[r2SCAN meta-GGA] Zr₂MnS₄ [Cm] (remark: metallic, and in good metals electrons carry most of the heat): B/G ratio = 2.36, longitudinal acoustic velocity = 4.74 km/s, sound velocity vT (shear mode) = 2.47 km/s, mean sound velocity vm = 2.76 km/s, Debye temperature (ΘD) = 299 K, minimal lattice thermal conductivity (k_min) = 0.71 W/m·K
[r2SCAN meta-GGA] ZrHfCa₂As₄ [P2/m] (remark: metallic, and in good metals electrons carry most of the heat): B/G ratio = 1.46, longitudinal acoustic velocity = 5.02 km/s, sound velocity vT (shear mode) = 3.00 km/s, mean sound velocity vm = 3.32 km/s, Debye temperature (ΘD) = 348 K, minimal lattice thermal conductivity (k_min) = 0.76 W/m·K
[r2SCAN meta-GGA] Ga₂Y₃ [I4/mcm] (remark: metallic, and in good metals electrons carry most of the heat): B/G ratio = 1.48, longitudinal acoustic velocity = 4.79 km/s, sound velocity vT (shear mode) = 2.86 km/s, mean sound velocity vm = 3.16 km/s, Debye temperature (ΘD) = 321 K, minimal lattice thermal conductivity (k_min) = 0.68 W/m·K
[r2SCAN meta-GGA] V₂PdS₅ [C2/m] (remark: metallic, and in good metals electrons carry most of the heat): B/G ratio = 2.74, longitudinal acoustic velocity = 4.33 km/s, sound velocity vT (shear mode) = 2.15 km/s, mean sound velocity vm = 2.41 km/s, Debye temperature (ΘD) = 276 K, minimal lattice thermal conductivity (k_min) = 0.71 W/m·K